Calculated properties

* rhombohedral Ru7Ta6 (space group R-3m), (10-11) slab, thickness t = 8.7 Å: r2SCAN mean density of states in a window of roughly ±0.2 eV centred on EF 0.824 states/eV per atom
* Rb2LiCrI6 (space group P-3m1), (10-10) surface, 20.5 Å film: PBEsol total magnetic moment per atom 0.30 μB per atom
* double perovskite MoFeSr2O6 (space group I4/m), vanadium incorporated on the Mo sublattice, 1-in-4 replacement: r2SCAN+rVV10 mean density of states in a window of roughly ±0.4 eV centred on EF 0.163 states/eV per atom, spin polarization around the Fermi energy -99.06 %, net μ_spin per cell 17 Bohr magnetons, maximum site-projected spin moment 3.893 Bohr magnetons
* rhombohedral GeHfO3 (space group R3m): PBEsol conduction-band effective mass 0.63 m0
* layered perovskite NiRb2F4, point defect Al_Ni, 1-in-4 replacement: r2SCAN theoretical widest gap in the density of states around EF 1.708 eV, theoretical energy gap between occupied and unoccupied states 0.000 eV
* AgPd5Ca6, (010) thin film, thickness ≈ 15 Å, indexed as {110} in the underlying cubic cell, La substituted for the outermost Ca: r2SCAN mean density of states in a window of roughly ±0.2 eV centred on EF 0.602 states/eV per atom
* rhombohedral Ni3PdSc4 (space group R-3m), (10-10) slab, thickness t = 5.2 Å: r2SCAN work function 3.31 eV
* Sn2HfS6, nanosheet: sX-LDA E_vac − E_VBM 7.52 eV